First-principles data

Within GGA-PBEsol, wurtzite AlN with carbon and oxygen impurities occupying 4.17% and 4.17% of the anion sublattice, respectively (unstressed, Al48C2N44O2 simulation cell, collective (uniform) polarization switching through a layered hexagonal intermediate structure) (remark: not checked against measurements) is found to have a transition-state energy for polarization switching, relative to the initial polar state of 176.0 meV per formula unit, an E_reversed − E_initial (dopants fixed in place) of 0.0 meV per formula unit and a spontaneous polarisation along c, taken as half the switched charge of 132.6 μC/cm². Within r2SCAN molecular dynamics, a knocked-on boron atom in BN (F-43m) (struck atom coordinated to 4 N, 184 atoms per cell, 0 K, momentum transfer along [0.34 0.92 -1], 49° off the direction to a bonded atom, B lying 2.5 Å downrange at a lateral offset of 0.6 Å) is found to have a peak kinetic energy of the most energetic secondary recoil for a primary recoil of 27.1 eV of 3.3 eV, a peak kinetic energy of the most energetic secondary recoil for a primary recoil of 29.7 eV of 3.8 eV, a peak kinetic energy of the most energetic secondary recoil for a primary recoil of 35.7 eV of 4.6 eV, a peak kinetic energy of the most energetic secondary recoil for a primary recoil of 42.8 eV of 6.1 eV, a peak kinetic energy of the most energetic secondary recoil for a primary recoil of 51.4 eV of 8.0 eV and a peak kinetic energy of the most energetic secondary recoil for a primary recoil of 61.6 eV of 13.8 eV. an extra Al atom in amorphous Y2Si2O7 (charge +3, mean over cells) was studied in HSE06 on r2SCAN geometries (remark: not checked against measurements; a learned potential made the glass; a lower path may be missing), where its effective migration barrier over 10 Å, measured from the lowest site equals 3.41 eV. Within GGA-PBEsol, a nearest-neighbor v_{Hf}–C_{i} pair in HfSi (Pnma) (remark: not checked against measurements) is found to have a relative formation energy of C (most stable site = 0) under extreme Hf-rich conditions, at which a native defect forms at no energy cost of 6.29 eV, a relative formation energy of C (most stable site = 0) under extreme Si-rich conditions, at which a native defect forms at no energy cost of 0.43 eV and a ΔE_f relative to the most stable C site (midpoint chemical potentials) of 2.51 eV. Within PBEsol on r2SCAN+rVV10 geometries, a shorted Hf0.5Zr0.5O2 FeCAP (Pca21 phase, (001) orientation) with RuAl(110) on both sides (8 cation planes thick, ordered alloy, CsCl-type RuAl strained to fit the film, abrupt single-domain model, polarization counted from cubic fluorite, with 1 O added for each outermost cation at its top interface, at the bottom electrode) (remark: the same calculation in r2SCAN+rVV10 missed its lab check; an electrode reconstructed; includes any change in the interface's bonding) is found to have an n-type SBH difference between polarization states (away from minus toward the electrode) of -0.13 eV. Within RPBE ΔSCF on r2SCAN+rVV10 geometries, a Cl atom (bonded to 3 Pd of the surface) of the adsorbed product of the step MoCl5 → MoCl4* + Cl* on clean Pd(111) (at a coverage of 0.95/nm²) (remark: its lab check passed, but had no case like this; may be in another magnetic state; the product may have lower forms) is found to have an E_B(Cl 2p3/2) (E_F = 0, calibrated to one experimental line) of 198.04 eV. A nearest-neighbor v_{O}–Sn_{In} pair in bixbyite In2O3 (6-fold O-coordinated In site, mean distance 2.19 Å, total magnetic moment 1 μB for q = +2 and 0 μB for q = +1) was studied in HISS (remark: one charge is never the lowest (negative U); the pair isn't bound at some charges), where its total mass-weighted distortion ΔQ (+2/+1) equals 3.31 amu^½ Å and its ΔR_max between charge states +2 and +1 equals 0.23 Å. A nearest-neighbor v_{O}–Ga_{Ge} pair in rutile GeO2 (charge 0, spin 1/2, about Cs symmetry, nucleus: O with 3 Ge at 1.86 to 1.91 Å, 1.91 Å from the atom with the most spin) was studied in HSE (remark: this charge is never the stable one), where its spin-up minus spin-down p occupation in the atom's PAW sphere equals 0.037 electrons. Within transition-state theory on r2SCAN+rVV10, the etch step (*Ge)GeH2Cl + H(g) → *Ge• + GeH3Cl(g) (H• breaking the last Ge-Ge back bond) on (111) surface of germanium with one H atop every top-layer Ge atom (surface area of 1.25 nm² per cell) (remark: this method missed its lab check on barriers; semilocal DFT tends to lower or remove radicals' barriers) is found to have a log10 of the reaction rate per free site (s⁻¹) from the gas at 1 Torr and 25 °C of 4.6, a log10 of the reaction rate per free site (s⁻¹) from the gas at 1 Torr and 250 °C of 4.9 and a log10 of the reaction rate per free site (s⁻¹) from the gas at 1 Torr and 600 °C of 5.1. A nearest-neighbor v_{Cu}–N_{i} pair in CuAl (C2/m) (Cu(2a) vacancy, monoclinic angle β = 125°) was studied in RPBE + defect scattering theory (remark: not checked against measurements), where its orientationally averaged specific residual resistivity (dilute limit) equals 24.5 μΩ cm per at.%. an extra La atom in amorphous SiO2 of low density (charge 0, mean over cells' lowest sites) was studied in DD-PBE0 on r2SCAN geometries (remark: not checked against measurements; the glass is a bond-switching model), where its solution energy relative to an isolated La atom equals -2.97 eV. Within ωB97X-D3(BJ), the abstraction saddle point of the gas-phase reaction Ta(CH3O)5 + CH3 → Ta(CH3O)4(HCHO) + CH4 (doublet pathway) is found to have a breaking C–H bond length of 1.30 Å, a Mayer bond order of the breaking C–H bond of 0.59, a C-H distance (forming bond) of 1.42 Å and a Mayer bond index for the forming C-H bond of 0.47. HCHO(ads) → CH2(ads) + O(ads) on MeCp-covered Ru(0001) (1.9 MeCp/nm²) (in-plane cell area 1.59 nm²) was studied in r2SCAN+rVV10//rev-vdW-DF2 (remark: the same calculation in rev-vdW-DF2 missed its lab check on clean surfaces' barriers), where its E_TS − E_IS, with the adsorbed reactant as initial state equals 0.96 eV and its reverse activation barrier from the separately adsorbed products equals 2.04 eV. Au_{Al} in Ga7AlAs8 (F-43m) (alloy with ordered site occupancies) was studied in HSE (remark: may be too deep), where its FWHM at room temperature of the luminescence from hole capture by a centre of charge -2 equals 0.19 eV. Within PBE0-D3(BJ)/SMD//B3LYP-D4, Si–N bond cleavage by H3PO4 together with H3O⁺ in the silicon nitride cluster model Si(NH2)2(OH)-NH2 in aqueous solution (associative mechanism, 3 additional explicit waters, preformed etchant complex at 1 mol/L) (remark: this method missed its lab check) is found to have a G(reactant complex) − G(separated reactants) at 25 °C of -50.4 kJ mol⁻¹, a G_rel of the 1st intermediate (adduct, T = 25 °C, referenced to separated reactants) of -107.6 kJ mol⁻¹, a Gibbs free energy of the second transition state (H transfer) relative to the separated reactants at 25 °C of -100.3 kJ mol⁻¹, a second-intermediate free energy referenced to the free reactants (adduct, 25 °C) of -108.1 kJ mol⁻¹, a free energy of the Si–O bond-forming transition state TS3 relative to the isolated reactants at 25 °C of -74.3 kJ mol⁻¹ and a Gibbs free energy of the third intermediate (adduct) relative to the separated reactants at 25 °C of -122.0 kJ mol⁻¹. Within r2SCAN+rVV10, an M-phase (P21/c) Hf0.5Zr0.5O2 (011) film with 8 layers of metal ions and vacuum on both sides (Hf and Zr ordered on alternate planes, 1 peroxide-forming O added to each side of the 38 Å² slab cell) (remark: not checked against measurements) is found to have an effective coordination number CN_eff for cation plane 7, starting from the termination with the higher vacuum level of 6.5 and an effective coordination number CN_eff for cation plane 8, starting from the termination with the higher vacuum level of 5.5.